Simulation summary

W5Si3 in I4/mcm, dilute Hf solute by r²SCAN (remark: it replaces W; with a chemical potential of 0.0 eV for the replaced atom) => ΔH_sol (elemental solute reference) -1.22 eV